TiTaCr4 (space group F-43m, no. 216), ε_biax = -1% in the (110) plane; r2SCAN; V/N: 13.3 Å^3/atom
Ba2ZnAsP (space group Ima2, no. 46); PET-MAD-S 1.6+D3(BJ) (machine-learned potential); V/N: 28.8 Å^3/atom